DFT results

r2SCAN+rVV10 gives the reaction O-SiH2(NEt2)* + O3 → O-SiH(NEt2)(OOOH)* (oxidant's insertion; following O-H* + SiH2(NEt2)2 → O-SiH2(NEt2)* + HNEt2; the grafted Si is bonded to one O of the surface) on α-cristobalite SiO2(101) terminated by 4.9 non-geminal single silanol groups per nm² (1.63 nm² cell) (remark: not checked against measurements; a lower path may exist; one determinant describes ozone poorly) an E_a (relative to the adsorbed state) of 0.43 eV, a saddle-point energy relative to the separated reactants of -0.11 eV and an energy barrier of the reverse step of 3.56 eV.